{"formula": "RbYbS2", "sg": "P63/mmc", "xc": "PBEsol", "lowest zone-center optical phonon frequency (negative if imaginary) [cm^-1]": 38.28, "ε∞ (isotropic average)": 5.056, "orientationally averaged refractive index in the long-wavelength limit": 2.249, "optical anisotropy Δn (ne − no)": -0.222}
{"formula": "NiAgF4", "sg": "Cmmm", "xc": "HSE06", "lowest zone-center optical phonon frequency (negative if imaginary) [cm^-1]": 44.76}
{"formula": "ZnPb4S3Se2", "sg": "I4/mmm", "xc": "PBEsol", "lowest zone-center optical phonon frequency (negative if imaginary) [cm^-1]": -146.1}
{"formula": "CsNa2Bi", "sg": "Fm-3m", "xc": "PBEsol+D3", "lowest zone-center optical phonon frequency (negative if imaginary) [cm^-1]": 53.65}
{"formula": "Cr8Os", "sg": "I4/mmm", "xc": "PET-OMat-S (machine-learned potential)", "lowest zone-center optical phonon frequency (negative if imaginary) [cm^-1]": 130.2}
{"formula": "Fe4MnRuPt4Ni2", "sg": "P4mm", "xc": "PET-OMat-S (machine-learned potential)", "lowest zone-center optical phonon frequency (negative if imaginary) [cm^-1]": 38.96}
{"formula": "Fe2Pt2CuNi2", "sg": "C2/m", "xc": "PET-OMat-S (machine-learned potential)", "lowest zone-center optical phonon frequency (negative if imaginary) [cm^-1]": 102.9}
{"formula": "C22H19NOSe", "sg": "P1", "case": "at 1 GPa", "xc": "HSE06+D3(BJ)", "lowest zone-center optical phonon frequency (negative if imaginary) [cm^-1]": 46.71}
{"formula": "Y2ScAlO6", "sg": "R-3", "xc": "LDA", "lowest zone-center optical phonon frequency (negative if imaginary) [cm^-1]": 116.9}
{"formula": "Ag3TlHfS4", "sg": "P-43m", "xc": "BLYP", "lowest zone-center optical phonon frequency (negative if imaginary) [cm^-1]": 33.88}
{"formula": "chalcopyrite CuTlTe2", "xc": "PET-MAD-S 1.6 (machine-learned potential)", "lowest zone-center optical phonon frequency (negative if imaginary) [cm^-1]": 44.91}
{"formula": "AgAsSe", "sg": "P21/m", "xc": "SevenNet-0 (machine-learned potential)", "remark": "doubtful: it relaxed to a cell whose proportions differ from the given one's by over 8%", "lowest zone-center optical phonon frequency (negative if imaginary) [cm^-1]": 34.36}